DFT (PBEsol) gives Cs$_2$K$_3$AuO$_2$Te (P$\bar{4}$m2) (on the lattice of K3Rb2AuO2Te) (remark: doubtful) a directionally averaged hole effective mass (harmonic mean) of 1.400 m0. DFT (r2SCAN) gives triclinic Al2 S1 Se1 Te1 (P1, no. 1) (62% unlike-species pairs, P1 ordering) a directionally averaged hole effective mass (harmonic mean) of 0.986 m0, a median energy of optical transitions of 5.868 eV and a total energy with respect to the Cm-ordered phase of -11.63 meV atom⁻¹. hybrid DFT (HSE06) gives RaAs$_2$O$_6$ (P$\bar{3}$1m) (+1.6% uniaxial strain along [1-100]) (remark: doubtful) a directionally averaged hole effective mass (harmonic mean) of 1.867 m0. DFT (LDA) gives CdClI (P21/m) a directionally averaged hole effective mass (harmonic mean) of 0.730 m0. r2SCAN+D3(BJ)-ATM predicts that C$_{12}$H$_{16}$CdN$_2$O$_8$ (C2/m) (at 6 GPa) has a directionally averaged hole effective mass (harmonic mean) of 2.389 m0. TASK gives LiLuO$_2$ (I4$_1$/amd) (+0.75% biaxial strain in the (110) plane) a directionally averaged hole effective mass (harmonic mean) of 1.134 m0. r2SCAN+D3(BJ) gives C$_{15}$H$_{10}$Se$_2$ (P$\bar{1}$) (remark: doubtful) a directionally averaged hole effective mass (harmonic mean) of 5.168 m0. SG4 gives PbZnTe$_2$ (R3m) a directionally averaged hole effective mass (harmonic mean) of 0.407 m0. r2SCAN-L predicts that KCs$_3$I$_4$ (Cmmm) (remark: doubtful) has a directionally averaged hole effective mass (harmonic mean) of 1.312 m0. TASK gives NaBaCdBi (F-43m) a directionally averaged hole effective mass (harmonic mean) of 0.323 m0. TPSS predicts that HfMo2Se8 (P-3m1) has a directionally averaged hole effective mass (harmonic mean) of 0.478 m0. r2SCAN+D3(BJ) predicts that C$_5$H$_5$NO (P4$_1$2$_1$2) (at 2 GPa) has a directionally averaged hole effective mass (harmonic mean) of 2.843 m0. GLLB-SC gives BeHg$_3$S$_4$ (P$\bar{4}$3m) a directionally averaged hole effective mass (harmonic mean) of 0.946 m0. DFT (PBEsol) gives SrK$_6$F$_8$ (R$\bar{3}$) (remark: doubtful) a directionally averaged hole effective mass (harmonic mean) of 6.995 m0. r2SCAN+D3(BJ) predicts that TiCl$_2$ (Fmm2) (+0.5% biaxial strain in the (010) plane) (remark: doubtful) has a directionally averaged hole effective mass (harmonic mean) of 1.322 m0. DFT (r2SCAN) gives Mg$_2$Mn$_3$S$_2$Te$_3$ (R3m) a directionally averaged hole effective mass (harmonic mean) of 0.379 m0 and a maximum local spin moment of 4.500 Bohr magnetons. PBEsol+D3 gives BaSr$_3$O$_3$ (Imm2) a directionally averaged hole effective mass (harmonic mean) of 0.554 m0. rSCAN predicts that Ag2MgC2O6 (R-3) (on the lattice of Na2MgC2O6) (remark: doubtful) has a directionally averaged hole effective mass (harmonic mean) of 3.288 m0. DFT (r2SCAN) gives ordered ZnTe0.25S0.25Se0.5 (Cm) a directionally averaged hole effective mass (harmonic mean) of 0.334 m0 and an E − E(Pm order, 62% unlike pairs) of -7.403 meV atom⁻¹. rVV10 predicts that C28H24N2O4S4 (P-1) (at 2 GPa) (remark: doubtful: the cell isn't fully relaxed) has a directionally averaged hole effective mass (harmonic mean) of 6.836 m0. LAK predicts that Cd$_3$Mg$_2$Te$_5$ (R3m) has a directionally averaged hole effective mass (harmonic mean) of 0.344 m0. LAK gives ferroelectric LiTaO3 (R3c) (+2.25% shear strain between [0001] and [11-20]) (remark: doubtful) a directionally averaged hole effective mass (harmonic mean) of 2.164 m0. rev-vdW-DF2 gives LaH2I (R-3m) (remark: doubtful: two programs disagree under rev-vdW-DF2) a directionally averaged hole effective mass (harmonic mean) of 1.759 m0. DFT (PBEsol) predicts that γ-PbGe$_4$O$_9$ (+1.2% uniaxial strain along [100]) (remark: doubtful) has a directionally averaged hole effective mass (harmonic mean) of 2.986 m0.